IrLaSi (P2_13, cubic), face: (1 1 0), rich: Si
functional: r²SCAN
surface energy of the most stable (110) termination in the Si-rich limit: 1.16 J m⁻²